Simulation summary

Task: estimate the r2SCAN result for Er5Pt3 (11-22) (space group P6_3/mcm, hexagonal).
Answer: E_surf 1.06 J m⁻²

Q: What does r²SCAN+rVV10 give for ordered K0.5Na1.5ThP2 (0001) (space group P-3m1, trigonal)?
A: The E_surf is 0.47 J m⁻².